Relaxed structures from a DFT study of interstitial Al at the C core of the basal 90° Shockley partial in SiC (P63mc)

They can include metastable forms and reference structures, such as a clean host or a free molecule. Learned potentials proposed many of the starting structures, and made any amorphous part.

The defect in the dipole's cell (AlC448Si448, charge -1), relaxed in r2SCAN:
897
Lattice="19.5527 -20.1928 -1.5565 17.7566 20.1928 1.5522 0 0 12.3107" pbc="T T T"
Si 9.024 -2.361 -0.158
C 17.561 -17.968 -0.022
Si 19.35 -17.344 -0.019
C 19.442 -15.45 -0.017
Si 15.931 -14.798 -0.016
Si 21.231 -14.821 -0.018
C 15.966 -12.909 -0.014
C 21.276 -12.918 -0.016
Si 14.202 -12.28 -0.013
Si 19.507 -12.289 -0.015
Si 24.843 -12.297 -0.018
C 14.206 -10.41 -0.013
C 19.52 -10.398 -0.012
C 24.859 -10.388 -0.013
Si 12.431 -9.798 -0.014
Si 17.743 -9.771 -0.012
Si 23.08 -9.75 -0.012
Si 28.43 -9.76 -0.014
C 12.423 -7.93 -0.018
C 17.728 -7.88 -0.009
C 23.077 -7.841 -0.009
C 28.441 -7.829 -0.008
Si 8.885 -7.333 -0.026
Si 14.186 -7.304 -0.015
Si 19.496 -7.244 -0.009
Si 24.859 -7.195 -0.008
Si 30.233 -7.209 -0.017
C 8.895 -5.479 -0.045
C 14.162 -5.439 -0.015
C 19.45 -5.355 -0.006
C 24.833 -5.283 -0.003
C 30.259 -5.29 -0.022
Si 10.666 -4.902 -0.012
Si 5.406 -4.792 -0.028
Si 15.902 -4.766 -0.007
Si 21.212 -4.706 -0.008
Si 32.078 -4.693 -0.015
Si 26.621 -4.617 0.031
C 10.695 -3.082 0.007
C 5.469 -2.914 -0.034
C 15.828 -2.88 -0.003
C 21.104 -2.811 -0.01
C 32.156 -2.786 -0.022
Si 14.052 -2.29 0.003
Si 3.752 -2.233 -0.023
Si 19.287 -2.201 -0.004
Si 24.648 -2.114 0.013
Si 30.37 -2.11 -0.032
C 13.912 -0.403 0.001
C 19.081 -0.316 0
C 35.981 -0.306 -0.018
Si 12.145 0.179 0.031
C 26.567 -2.683 0.091
Si 27.167 0.541 0.37
Si 9.972 0.11 1.301
C 8.089 -2.916 1.403
Si 25.08 0.54 1.404
C 20.205 -17.98 1.525
Si 22.011 -17.359 1.528
C 22.102 -15.461 1.524
C 16.795 -15.435 1.521
Si 18.574 -14.809 1.52
Si 23.904 -14.84 1.524
C 13.321 -12.885 1.526
C 18.617 -12.914 1.523
C 23.944 -12.928 1.525
Si 16.853 -12.285 1.524
Si 22.171 -12.291 1.524
C 11.548 -10.413 1.527
C 16.861 -10.405 1.526
C 22.187 -10.39 1.526
C 27.535 -10.401 1.526
Si 9.772 -9.802 1.524
Si 15.087 -9.786 1.528
Si 20.407 -9.762 1.527
Si 25.758 -9.748 1.526
C 9.771 -7.938 1.514
C 15.073 -7.908 1.529
C 20.395 -7.863 1.53
C 25.762 -7.826 1.53
Si 11.543 -7.338 1.528
Si 16.833 -7.266 1.531
Si 22.17 -7.223 1.53
Si 27.549 -7.186 1.535
C 11.542 -5.488 1.532
C 6.27 -5.421 1.511
C 16.793 -5.385 1.536
C 22.126 -5.329 1.533
C 27.557 -5.266 1.546
Si 8.042 -4.807 1.473
Si 13.296 -4.84 1.534
Si 18.543 -4.732 1.534
Si 23.898 -4.674 1.534
Si 29.384 -4.657 1.531
C 13.283 -2.986 1.545
C 2.874 -2.863 1.527
C 18.441 -2.84 1.538
C 23.785 -2.78 1.536
C 29.451 -2.759 1.53
Si 11.534 -2.433 1.537
Si 6.349 -2.281 1.492
Si 16.643 -2.229 1.547
Si 21.951 -2.174 1.535
Si 33.108 -2.176 1.521
C 6.242 -0.448 1.524
C 1.291 -0.317 1.538
C 21.705 -0.292 1.533
C 33.343 -0.283 1.494
Si 3.083 0.303 1.538
Si 19.907 0.328 1.544
Si 35.14 0.334 1.515
Si 29.917 0.394 1.521
C 3.308 2.196 1.538
C 19.729 2.22 1.545
C 8.607 2.347 1.492
Si 10.589 2.462 1.512
Si 5.128 2.817 1.526
Si 21.468 2.868 1.541
Si 31.847 2.892 1.539
C 10.638 4.582 1.538
C 5.224 4.715 1.535
C 16.063 4.703 1.546
C 21.394 4.753 1.546
C 31.912 4.777 1.539
Si 7.034 5.338 1.517
Si 12.416 5.263 1.544
Si 17.83 5.351 1.545
Si 28.42 5.46 1.546
C 12.427 7.202 1.544
C 17.794 7.248 1.544
C 7.062 7.254 1.532
C 23.117 7.289 1.547
C 28.421 7.323 1.542
Si 10.646 7.846 1.541
Si 16.005 7.862 1.544
Si 21.339 7.894 1.544
Si 26.647 7.922 1.548
C 10.653 9.771 1.543
C 16.003 9.76 1.544
C 21.329 9.773 1.542
C 26.642 9.782 1.54
Si 14.224 10.393 1.544
Si 19.556 10.399 1.542
Si 24.868 10.396 1.54
C 14.248 12.303 1.545
C 19.572 12.29 1.541
C 24.869 12.265 1.535
Si 16.037 12.925 1.543
Si 21.348 12.908 1.538
C 16.091 14.821 1.543
C 21.386 14.789 1.535
Si 17.886 15.449 1.541
C 17.99 17.346 1.542
Si 16.242 17.991 1.542
Si 27.66 -2.093 1.606
C 11.561 -0.625 1.574
C 16.434 -0.344 1.564
Si 14.612 0.263 1.591
C 14.381 2.157 1.554
C 30.073 2.288 1.555
C 24.907 2.391 1.551
Si 16.148 2.81 1.55
Si 26.657 2.995 1.6
C 26.659 4.85 1.572
Si 23.143 5.41 1.551
C 28.15 -0.239 1.735
Al 7.724 0.628 1.774
C 8.959 -0.458 2.754
Si 8.939 -2.295 2.941
Si 8.888 -7.323 3.044
C 8.895 -5.461 3.02
Si 24.689 -2.117 3.045
C 30.809 -0.25 3.011
C 24.417 -0.234 3.001
Si 32.55 0.359 3.046
C 17.555 -17.966 3.059
Si 19.345 -17.339 3.061
C 19.437 -15.447 3.06
Si 15.94 -14.784 3.061
Si 21.226 -14.818 3.06
C 15.972 -12.901 3.064
C 21.273 -12.917 3.061
Si 14.204 -12.282 3.066
Si 19.505 -12.288 3.063
Si 24.841 -12.292 3.064
C 14.208 -10.412 3.068
C 19.519 -10.397 3.066
C 24.859 -10.384 3.065
Si 12.434 -9.802 3.066
Si 17.742 -9.772 3.067
Si 28.431 -9.758 3.067
Si 23.08 -9.749 3.065
C 12.428 -7.939 3.065
C 17.727 -7.881 3.071
C 23.077 -7.84 3.068
C 28.441 -7.828 3.075
Si 14.187 -7.304 3.072
Si 19.494 -7.244 3.07
Si 24.86 -7.196 3.069
Si 30.234 -7.208 3.075
C 14.163 -5.439 3.081
C 19.448 -5.356 3.074
C 24.836 -5.286 3.07
C 30.261 -5.29 3.082
Si 10.654 -4.856 3.058
Si 5.419 -4.783 3.057
Si 15.899 -4.762 3.078
Si 21.209 -4.708 3.072
Si 32.085 -4.7 3.071
Si 26.624 -4.619 3.075
C 10.659 -2.997 3.067
C 5.501 -2.9 3.058
C 15.818 -2.873 3.09
C 21.097 -2.816 3.073
C 32.175 -2.805 3.073
C 26.575 -2.687 3.078
Si 14.033 -2.278 3.098
Si 3.769 -2.243 3.072
Si 19.283 -2.202 3.079
Si 30.407 -2.113 3.066
C 3.872 -0.347 3.115
C 19.068 -0.318 3.078
C 35.973 -0.304 3.068
Si 5.637 0.231 3.142
Si 0.47 0.321 3.086
Si 17.27 0.304 3.094
Si 22.561 0.363 3.051
C 11.644 2.048 3.106
C 6.012 2.138 3.061
C 17.074 2.198 3.086
C 22.355 2.25 3.082
C 32.697 2.253 3.071
C 27.519 2.379 3.146
Si 13.426 2.751 3.089
Si 18.824 2.842 3.081
Si 7.845 2.898 3.065
Si 24.068 2.935 3.101
Si 34.47 2.869 3.069
Si 29.268 3 3.09
C 13.36 4.657 3.082
C 18.739 4.73 3.082
C 7.911 4.757 3.089
C 24.027 4.806 3.101
C 29.293 4.851 3.08
Si 9.755 5.272 3.064
Si 15.139 5.318 3.081
Si 20.496 5.377 3.083
Si 31.062 5.435 3.078
Si 25.778 5.45 3.106
C 9.751 7.213 3.08
C 15.113 7.228 3.082
C 20.461 7.267 3.082
C 25.766 7.317 3.09
Si 13.321 7.843 3.079
Si 7.971 7.869 3.078
Si 18.678 7.878 3.082
Si 23.991 7.913 3.085
Si 29.306 7.919 3.081
C 13.326 9.758 3.082
C 18.671 9.767 3.081
C 23.984 9.78 3.079
Si 11.549 10.413 3.081
Si 16.895 10.396 3.081
Si 22.213 10.404 3.079
C 11.566 12.341 3.085
C 16.917 12.296 3.082
C 22.224 12.287 3.076
Si 13.364 12.946 3.082
Si 18.698 12.92 3.08
Si 23.999 12.897 3.071
C 13.408 14.848 3.082
C 18.75 14.81 3.08
Si 20.536 15.435 3.076
Si 15.217 15.463 3.082
C 15.318 17.363 3.081
Si 18.892 17.98 3.084
C 13.789 -0.398 3.168
Si 11.9 0.151 3.222
Si 27.869 0.567 3.439
Si 8.472 0.254 4.367
C 8.105 -2.971 4.502
Si 29.959 0.54 4.468
C 8.773 2.143 4.536
C 20.203 -17.975 4.598
Si 22.009 -17.35 4.602
C 22.098 -15.455 4.599
C 16.791 -15.435 4.599
Si 18.57 -14.808 4.599
Si 23.9 -14.84 4.597
C 13.318 -12.892 4.605
C 18.615 -12.913 4.601
C 23.94 -12.928 4.599
Si 16.851 -12.284 4.604
Si 22.169 -12.289 4.6
C 11.548 -10.413 4.605
C 16.86 -10.404 4.607
C 22.187 -10.389 4.604
C 27.537 -10.397 4.605
Si 9.773 -9.802 4.598
Si 15.086 -9.784 4.608
Si 20.407 -9.76 4.605
Si 25.758 -9.746 4.604
C 9.77 -7.939 4.584
C 15.073 -7.906 4.612
C 20.397 -7.861 4.608
C 25.761 -7.824 4.608
Si 11.54 -7.333 4.597
Si 16.833 -7.264 4.611
Si 22.173 -7.22 4.608
Si 27.545 -7.176 4.613
C 11.529 -5.478 4.597
C 6.273 -5.436 4.589
C 16.791 -5.382 4.617
C 22.134 -5.324 4.61
C 27.535 -5.242 4.625
Si 8.046 -4.837 4.558
Si 13.271 -4.816 4.612
Si 18.542 -4.731 4.615
Si 23.91 -4.666 4.607
Si 29.338 -4.606 4.607
C 2.882 -2.862 4.614
C 13.222 -2.939 4.628
C 18.438 -2.839 4.62
C 23.819 -2.764 4.599
C 29.334 -2.632 4.602
Si 11.452 -2.396 4.648
Si 6.415 -2.272 4.585
Si 16.642 -2.224 4.628
Si 21.963 -2.171 4.605
Si 33.118 -2.177 4.603
C 6.634 -0.375 4.622
C 1.317 -0.315 4.638
C 16.447 -0.339 4.639
C 21.707 -0.291 4.581
C 33.343 -0.284 4.601
Si 19.906 0.328 4.605
Si 35.137 0.336 4.61
Si 25.121 0.39 4.6
C 3.333 2.197 4.63
C 14.399 2.165 4.628
C 19.723 2.221 4.619
C 24.955 2.288 4.632
C 30.13 2.391 4.618
Si 10.682 2.679 4.602
Si 5.168 2.787 4.635
Si 16.157 2.817 4.623
Si 21.462 2.869 4.618
Si 31.88 2.936 4.612
C 10.652 4.617 4.617
C 5.236 4.699 4.62
C 16.066 4.708 4.621
C 21.392 4.755 4.621
C 26.657 4.837 4.648
C 31.931 4.807 4.614
Si 12.443 5.282 4.618
Si 7.039 5.352 4.63
Si 17.833 5.354 4.62
Si 23.137 5.423 4.627
Si 28.42 5.449 4.629
C 12.43 7.208 4.621
C 7.061 7.261 4.627
C 17.795 7.25 4.62
C 23.113 7.298 4.624
C 28.421 7.317 4.622
Si 10.647 7.85 4.616
Si 16.006 7.863 4.619
Si 21.337 7.898 4.621
Si 26.648 7.921 4.626
C 10.654 9.773 4.621
C 16.003 9.761 4.62
C 21.328 9.776 4.618
C 26.642 9.78 4.616
Si 14.224 10.396 4.619
Si 19.556 10.402 4.619
Si 24.869 10.398 4.616
C 14.248 12.307 4.621
C 19.574 12.293 4.618
C 24.872 12.27 4.609
Si 16.038 12.927 4.62
Si 21.351 12.913 4.616
C 16.091 14.822 4.62
C 21.395 14.796 4.614
Si 17.887 15.451 4.62
C 17.991 17.349 4.625
Si 16.24 17.992 4.623
Si 27.382 -2.063 4.672
Si 3.125 0.306 4.668
Si 14.638 0.273 4.661
Si 26.664 2.977 4.674
C 26.894 -0.231 4.799
C 11.078 -0.574 4.886
C 9.523 -0.537 5.63
Si 9 -2.371 6.004
C 17.554 -17.965 6.131
Si 19.342 -17.337 6.132
C 19.436 -15.445 6.136
Si 15.929 -14.797 6.139
Si 21.223 -14.814 6.135
C 15.965 -12.909 6.141
C 21.271 -12.914 6.138
Si 14.201 -12.28 6.143
Si 19.504 -12.286 6.14
Si 24.845 -12.3 6.136
C 14.204 -10.41 6.144
C 19.518 -10.396 6.143
C 24.862 -10.389 6.141
Si 12.43 -9.796 6.144
Si 17.742 -9.769 6.145
Si 23.082 -9.751 6.143
Si 28.433 -9.755 6.143
C 12.42 -7.927 6.143
C 17.729 -7.879 6.148
C 23.078 -7.841 6.146
C 28.442 -7.826 6.147
Si 8.888 -7.344 6.122
Si 14.181 -7.293 6.149
Si 19.496 -7.243 6.148
Si 24.86 -7.195 6.147
Si 30.234 -7.207 6.138
C 8.899 -5.497 6.098
C 30.259 -5.289 6.133
Si 10.659 -4.894 6.147
Si 5.421 -4.792 6.127
Si 21.212 -4.705 6.149
Si 32.077 -4.693 6.14
C 5.509 -2.903 6.121
C 21.104 -2.811 6.147
C 32.154 -2.786 6.133
Si 3.798 -2.231 6.149
Si 30.368 -2.109 6.123
C 24.24 -0.259 6.104
C 35.984 -0.305 6.143
C 30.627 -0.217 6.074
Si 22.498 0.354 6.13
Si 32.478 0.37 6.117
C 32.682 2.255 6.149
Si 7.945 2.745 6.126
Si 34.462 2.868 6.149
C 7.943 4.667 6.148
Si 23.999 12.888 6.149
C 14.149 -5.419 6.156
C 19.45 -5.354 6.151
C 24.834 -5.283 6.152
Si 15.891 -4.756 6.155
Si 26.621 -4.617 6.186
C 10.673 -3.069 6.169
C 15.801 -2.866 6.165
C 26.567 -2.682 6.246
Si 14.016 -2.263 6.171
Si 19.287 -2.199 6.155
Si 24.649 -2.113 6.167
C 13.818 -0.377 6.199
C 4.05 -0.337 6.199
C 19.081 -0.313 6.158
Si 0.468 0.325 6.159
Si 5.947 0.252 6.237
Si 17.268 0.308 6.174
C 11.685 2.11 6.158
C 6.084 2.151 6.178
C 17.073 2.201 6.167
C 22.347 2.249 6.152
C 27.509 2.357 6.225
Si 13.462 2.782 6.158
Si 18.826 2.842 6.161
Si 24.063 2.939 6.154
Si 29.26 2.948 6.173
C 13.378 4.68 6.161
C 18.739 4.73 6.16
C 24.025 4.808 6.158
C 29.286 4.82 6.166
Si 9.754 5.282 6.151
Si 15.153 5.33 6.159
Si 20.497 5.377 6.16
Si 25.778 5.448 6.18
Si 31.056 5.424 6.156
C 9.751 7.214 6.157
C 15.119 7.235 6.16
C 20.461 7.267 6.16
C 25.766 7.315 6.167
Si 7.972 7.878 6.159
Si 13.328 7.851 6.157
Si 18.679 7.879 6.159
Si 23.992 7.912 6.162
Si 29.306 7.92 6.159
C 13.33 9.76 6.159
C 18.671 9.767 6.158
C 23.984 9.779 6.155
Si 11.552 10.41 6.16
Si 16.895 10.396 6.159
Si 22.213 10.402 6.156
C 11.572 12.33 6.163
C 16.917 12.296 6.159
C 22.223 12.284 6.153
Si 13.367 12.943 6.162
Si 18.7 12.92 6.157
C 13.414 14.844 6.164
C 18.752 14.81 6.158
Si 20.539 15.436 6.157
Si 15.22 15.462 6.161
C 15.324 17.361 6.162
Si 18.901 17.98 6.168
Si 12.016 0.214 6.257
Si 27.167 0.541 6.525
Si 9.441 0.209 7.427
C 8.086 -3.02 7.54
Si 8.041 -4.867 7.62
C 33.336 -0.283 7.647
Si 25.08 0.54 7.559
C 8.961 2.103 7.606
C 20.196 -17.976 7.667
Si 22 -17.348 7.664
C 22.095 -15.454 7.67
C 16.794 -15.434 7.677
Si 18.571 -14.807 7.676
Si 23.896 -14.835 7.666
C 13.321 -12.886 7.682
C 18.616 -12.912 7.679
C 23.939 -12.925 7.672
Si 16.851 -12.284 7.68
Si 22.168 -12.288 7.677
C 11.547 -10.413 7.683
C 16.86 -10.403 7.682
C 22.187 -10.389 7.681
C 27.538 -10.398 7.679
Si 9.772 -9.803 7.68
Si 15.086 -9.783 7.683
Si 20.407 -9.761 7.682
Si 25.758 -9.748 7.681
C 9.768 -7.939 7.67
C 15.072 -7.904 7.684
C 20.396 -7.863 7.685
C 25.762 -7.826 7.685
Si 11.538 -7.33 7.686
Si 16.833 -7.263 7.686
Si 22.171 -7.224 7.685
Si 27.549 -7.186 7.691
C 11.524 -5.473 7.694
C 6.263 -5.444 7.667
C 16.79 -5.379 7.691
C 22.128 -5.33 7.687
C 27.557 -5.266 7.702
Si 13.258 -4.796 7.692
Si 18.541 -4.729 7.69
Si 23.899 -4.674 7.689
Si 29.383 -4.657 7.686
C 2.887 -2.865 7.679
C 13.192 -2.908 7.709
C 18.436 -2.837 7.693
C 23.787 -2.779 7.691
C 29.451 -2.759 7.685
Si 6.388 -2.344 7.678
Si 11.419 -2.318 7.703
Si 16.634 -2.221 7.702
Si 21.954 -2.173 7.689
Si 33.105 -2.176 7.675
C 1.325 -0.315 7.687
C 16.422 -0.336 7.719
C 21.71 -0.291 7.687
Si 3.14 0.308 7.696
Si 14.598 0.278 7.747
Si 19.914 0.33 7.697
Si 35.13 0.336 7.665
Si 29.916 0.394 7.676
C 3.328 2.203 7.69
C 14.387 2.171 7.714
C 19.731 2.222 7.698
C 30.072 2.288 7.71
C 24.907 2.391 7.706
Si 5.163 2.805 7.69
Si 10.753 2.753 7.688
Si 16.155 2.817 7.706
Si 21.47 2.87 7.696
Si 31.846 2.892 7.694
C 5.231 4.709 7.687
C 10.682 4.659 7.697
C 16.066 4.709 7.701
C 21.395 4.755 7.7
C 31.912 4.778 7.694
C 26.66 4.85 7.728
Si 7.045 5.319 7.677
Si 12.464 5.307 7.701
Si 17.834 5.354 7.7
Si 23.144 5.41 7.706
Si 28.42 5.46 7.701
C 7.067 7.243 7.69
C 12.439 7.222 7.699
C 17.796 7.251 7.699
C 23.117 7.29 7.701
C 28.421 7.323 7.697
Si 10.649 7.85 7.698
Si 16.007 7.865 7.699
Si 21.339 7.894 7.698
Si 26.648 7.922 7.703
C 10.655 9.772 7.699
C 16.004 9.762 7.698
C 21.329 9.772 7.695
C 26.643 9.782 7.694
Si 14.225 10.396 7.699
Si 19.557 10.4 7.696
Si 24.867 10.394 7.694
C 14.249 12.305 7.7
C 19.575 12.291 7.695
C 24.869 12.262 7.687
Si 16.038 12.926 7.698
Si 21.352 12.909 7.693
C 16.092 14.821 7.699
C 21.397 14.791 7.691
Si 17.888 15.449 7.698
C 17.993 17.345 7.701
Si 16.244 17.992 7.7
Si 27.66 -2.092 7.761
C 11.197 -0.43 7.791
Si 26.657 2.995 7.756
C 6.761 -0.508 7.899
C 28.148 -0.239 7.892
C 8.297 -0.519 8.682
Si 8.822 -2.35 9.09
C 17.554 -17.967 9.211
Si 19.344 -17.341 9.21
C 19.437 -15.448 9.214
Si 15.94 -14.785 9.218
Si 21.226 -14.818 9.213
C 15.972 -12.901 9.22
C 21.273 -12.916 9.216
Si 14.204 -12.282 9.222
Si 19.505 -12.288 9.218
Si 24.842 -12.296 9.21
C 14.206 -10.412 9.222
C 19.519 -10.397 9.221
C 24.86 -10.387 9.219
Si 12.433 -9.8 9.221
Si 17.742 -9.771 9.221
Si 23.081 -9.75 9.221
Si 28.431 -9.758 9.222
C 12.426 -7.935 9.218
C 17.728 -7.881 9.223
C 23.077 -7.841 9.224
C 28.441 -7.828 9.23
Si 8.886 -7.332 9.206
Si 14.183 -7.294 9.221
Si 19.496 -7.244 9.224
Si 24.86 -7.197 9.224
Si 30.234 -7.208 9.231
C 8.885 -5.474 9.186
C 14.152 -5.421 9.223
C 19.449 -5.356 9.227
C 24.836 -5.287 9.225
C 30.26 -5.29 9.237
Si 5.414 -4.806 9.216
Si 10.63 -4.838 9.213
Si 15.892 -4.755 9.229
Si 21.211 -4.708 9.226
Si 32.084 -4.701 9.226
Si 26.624 -4.619 9.231
C 10.591 -2.95 9.228
C 5.497 -2.928 9.219
C 15.799 -2.863 9.237
C 21.099 -2.816 9.226
C 32.174 -2.805 9.228
C 26.575 -2.687 9.233
Si 14.009 -2.258 9.25
Si 3.78 -2.241 9.219
Si 19.287 -2.2 9.23
Si 24.69 -2.117 9.2
Si 30.406 -2.114 9.222
C 3.952 -0.342 9.236
C 19.076 -0.316 9.226
C 30.807 -0.251 9.166
C 35.963 -0.304 9.209
C 24.418 -0.234 9.156
Si 0.455 0.324 9.214
Si 17.281 0.31 9.238
Si 22.563 0.364 9.206
Si 32.547 0.359 9.201
C 6.04 2.144 9.213
C 17.081 2.202 9.239
C 22.355 2.25 9.237
C 32.695 2.253 9.226
Si 7.927 2.725 9.155
Si 18.829 2.845 9.236
Si 34.468 2.87 9.223
Si 29.268 2.999 9.245
C 7.937 4.652 9.193
C 13.373 4.674 9.243
C 18.741 4.732 9.238
C 29.293 4.851 9.236
Si 9.75 5.274 9.234
Si 15.151 5.328 9.243
Si 20.498 5.378 9.238
Si 31.062 5.434 9.234
C 9.749 7.208 9.236
C 15.118 7.234 9.239
C 20.462 7.267 9.237
C 25.767 7.317 9.246
Si 7.971 7.875 9.227
Si 13.326 7.852 9.242
Si 18.679 7.879 9.237
Si 23.992 7.912 9.24
Si 29.306 7.918 9.237
C 13.328 9.762 9.24
C 18.671 9.767 9.236
C 23.983 9.778 9.234
Si 11.55 10.414 9.239
Si 16.895 10.396 9.237
Si 22.211 10.398 9.234
C 11.566 12.341 9.24
C 16.918 12.296 9.237
C 22.22 12.278 9.232
Si 13.364 12.946 9.238
Si 18.7 12.919 9.235
Si 23.994 12.881 9.226
C 13.407 14.847 9.237
C 18.753 14.809 9.234
Si 20.541 15.433 9.231
Si 15.216 15.463 9.236
C 15.314 17.361 9.233
Si 18.904 17.98 9.235
C 13.746 -0.376 9.304
Si 5.761 0.25 9.275
C 11.659 2.111 9.258
C 27.519 2.379 9.302
Si 13.453 2.772 9.259
Si 24.069 2.935 9.257
C 24.028 4.807 9.256
Si 25.778 5.45 9.261
Si 11.865 0.21 9.369
Si 27.868 0.566 9.596
Si 8.341 0.228 10.537
Si 29.96 0.54 10.624
C 20.201 -17.98 10.748
Si 22.003 -17.355 10.746
Si 23.901 -14.836 10.745
C 9.768 -7.937 10.747
Si 11.538 -7.33 10.748
C 11.525 -5.472 10.742
Si 8.028 -4.849 10.723
C 8.067 -2.989 10.682
C 2.867 -2.868 10.75
C 1.281 -0.316 10.749
C 21.708 -0.291 10.736
Si 3.069 0.311 10.746
C 8.755 2.104 10.718
Si 5.135 2.81 10.743
Si 7.037 5.335 10.731
C 22.1 -15.459 10.75
C 16.794 -15.437 10.756
Si 18.573 -14.811 10.756
C 13.317 -12.892 10.76
C 18.617 -12.915 10.758
C 23.943 -12.926 10.751
Si 16.853 -12.286 10.759
Si 22.17 -12.29 10.755
C 11.547 -10.412 10.759
C 16.861 -10.405 10.761
C 22.187 -10.39 10.759
C 27.534 -10.403 10.756
Si 9.772 -9.801 10.757
Si 15.087 -9.785 10.759
Si 20.408 -9.761 10.76
Si 25.758 -9.749 10.759
C 15.075 -7.907 10.757
C 20.397 -7.861 10.763
C 25.76 -7.825 10.764
Si 16.834 -7.265 10.761
Si 22.173 -7.221 10.763
Si 27.544 -7.178 10.769
C 6.262 -5.449 10.751
C 16.793 -5.384 10.763
C 22.134 -5.324 10.765
C 27.535 -5.243 10.781
Si 13.27 -4.818 10.764
Si 18.544 -4.731 10.765
Si 23.91 -4.667 10.763
Si 29.338 -4.606 10.763
C 13.22 -2.943 10.775
C 18.442 -2.84 10.767
C 23.82 -2.764 10.755
C 29.334 -2.632 10.758
Si 11.451 -2.391 10.792
Si 6.374 -2.287 10.764
Si 16.649 -2.225 10.771
Si 21.963 -2.171 10.759
Si 33.118 -2.178 10.757
Si 27.381 -2.063 10.828
C 6.551 -0.39 10.833
C 16.463 -0.34 10.771
C 33.342 -0.285 10.755
Si 14.666 0.277 10.784
Si 19.908 0.328 10.759
Si 35.136 0.335 10.759
Si 25.12 0.39 10.756
C 3.306 2.203 10.752
C 14.413 2.168 10.784
C 19.724 2.221 10.774
C 24.955 2.288 10.788
C 30.131 2.39 10.774
Si 10.681 2.671 10.785
Si 16.166 2.82 10.781
Si 21.463 2.869 10.774
Si 31.88 2.935 10.768
Si 26.663 2.977 10.83
C 10.645 4.61 10.778
C 5.224 4.713 10.754
C 16.07 4.711 10.78
C 21.392 4.755 10.777
C 26.657 4.837 10.803
C 31.932 4.806 10.771
Si 12.44 5.28 10.782
Si 17.836 5.355 10.778
Si 23.137 5.423 10.782
Si 28.42 5.449 10.785
C 12.428 7.207 10.777
C 7.061 7.252 10.754
C 17.797 7.251 10.777
C 23.113 7.297 10.779
C 28.421 7.316 10.778
Si 10.644 7.846 10.778
Si 16.007 7.864 10.778
Si 21.337 7.896 10.777
Si 26.648 7.92 10.782
C 10.653 9.77 10.776
C 16.004 9.762 10.776
C 21.327 9.773 10.774
C 26.643 9.78 10.773
Si 14.225 10.396 10.778
Si 19.555 10.399 10.775
Si 24.868 10.394 10.772
C 14.248 12.306 10.777
C 19.571 12.289 10.774
C 24.869 12.263 10.766
Si 16.037 12.926 10.775
Si 21.348 12.904 10.771
C 16.09 14.821 10.774
C 21.39 14.784 10.769
Si 17.885 15.449 10.771
C 17.987 17.346 10.768
Si 16.237 17.992 10.77
C 11.098 -0.567 10.988
C 26.894 -0.231 10.955
C 9.571 -0.573 11.694
C 30.63 -0.217 12.231
Si 7.816 2.825 12.243
C 3.857 -0.336 12.276
C 24.239 -0.259 12.26
Si 0.461 0.321 12.301
Si 5.639 0.268 12.29
Si 17.269 0.304 12.324
Si 22.496 0.353 12.286
Si 32.482 0.369 12.274
C 11.708 2.074 12.282
C 5.973 2.163 12.29
C 17.074 2.197 12.323
C 22.346 2.249 12.308
C 32.685 2.254 12.305
Si 13.455 2.783 12.314
Si 18.826 2.84 12.318
Si 24.062 2.939 12.31
Si 29.261 2.948 12.328
Si 34.467 2.865 12.306
C 7.906 4.717 12.26
C 13.373 4.677 12.32
C 18.74 4.729 12.317
C 24.025 4.808 12.314
C 29.286 4.82 12.322
Si 9.742 5.26 12.32
Si 15.146 5.328 12.32
Si 20.497 5.376 12.317
Si 25.778 5.448 12.335
Si 31.056 5.424 12.312
C 9.747 7.207 12.313
C 15.118 7.233 12.316
C 20.461 7.266 12.316
C 25.766 7.315 12.322
Si 13.322 7.842 12.319
Si 7.97 7.867 12.304
Si 18.679 7.878 12.316
Si 23.991 7.911 12.318
Si 29.306 7.92 12.314
C 13.328 9.755 12.316
C 18.67 9.766 12.315
C 23.984 9.778 12.313
Si 11.551 10.408 12.316
Si 16.894 10.395 12.315
Si 22.211 10.399 12.312
C 11.572 12.329 12.318
C 16.916 12.295 12.315
C 22.219 12.278 12.31
Si 13.366 12.943 12.318
Si 18.697 12.918 12.312
Si 23.994 12.879 12.307
C 13.414 14.844 12.319
C 18.747 14.808 12.311
Si 20.533 15.432 12.306
Si 15.22 15.462 12.315
C 15.324 17.361 12.314
Si 18.888 17.979 12.306
C 27.509 2.357 12.381
